When the gas-phase reaction GeMe3(NSi2H6) → GeMe3 + NSi2H6 (NSi2H6: disilylamido) is calculated with r²SCAN-D4//PBE0-D3(BJ) (remark: not checked against measurements), the bond dissociation enthalpy at 298 K is 378.1 kJ/mol.
We ran r²SCAN-D4//PBE0-D3(BJ) on the gas-phase reaction BiCl2(OMe) → BiCl2 + OMe (remark: not checked against measurements) and found that its bond dissociation enthalpy at 298 K is 239.5 kJ/mol.
We ran r²SCAN-D4//PBE0-D3(BJ) on the gas-phase reaction CdF → Cd + F and found that its bond dissociation enthalpy at 298 K is 269.4 kJ/mol.
When the gas-phase reaction SiH3Et → SiH2Et + H is calculated with PBE0-D3(BJ), the bond dissociation enthalpy at 298 K is 367.3 kJ/mol and the reaction entropy at 298 K and 1 bar is 118 J/(mol K).
We ran ωB97M-V//PBE0-D3(BJ) on the gas-phase reaction TeH(SiMe3) → TeH + SiMe3 (remark: spin-orbit coupling is treated only roughly) and found that its bond dissociation enthalpy at 298 K is 284.6 kJ/mol, its Gibbs energy of reaction at 298 K and 1 bar is 242 kJ/mol, its Gibbs energy of reaction at 500 K and 1 bar is 213 kJ/mol and its Gibbs energy of reaction at 700 K and 1 bar is 185 kJ/mol.
We ran ωB97M(2)//PBE0-D3(BJ) on the gas-phase reaction InCl(NMe2)2 → In(NMe2)2 + Cl (remark: not checked against measurements; a structure keeps a stray imaginary mode) and found that its bond dissociation enthalpy at 298 K is 395.6 kJ/mol.
When the gas-phase reaction BMe2 → BMe + Me is calculated with CCSD(T)//PBE0-D3(BJ) (remark: not checked against measurements), the bond dissociation enthalpy at 298 K is 298.0 kJ/mol.
We ran ωB97M(2)//PBE0-D3(BJ) on the gas-phase reaction HfF2(OH)2 → HfF2(OH) + OH (remark: not checked against measurements) and found that its bond dissociation enthalpy at 298 K is 549.2 kJ/mol.